Calculations on a (11-20)-oriented surface of hexagonal AuCd (P-6m2) (9.1-Å-thick slab) with PBE+D3 yield a work function φ of 4.20 eV.
Calculations on a (11-20)-oriented surface of rhombohedral CoCu (R-3m) (8.6-Å-thick slab) with DFT (PBEsol) yield a work function φ of 4.57 eV.
Calculations on the (100) surface of CrNbO4 (I-4m2) (5.8 Å film) with DFT (PBEsol) yield a work function φ of 4.44 eV.
Calculations on a (111)-oriented surface of cubic diiridium phosphide (Fm-3m) (6.5-Å-thick slab) with DFT (PBE) yield a work function φ of 4.91 eV.